Simulation summary

## La4Ag3AuSi4 (Imm2)
r2SCAN+D3(BJ)+SOC results
density of electronic states g(E) within roughly 0.4 eV on either side of the Fermi level: 0.444 states/eV per atom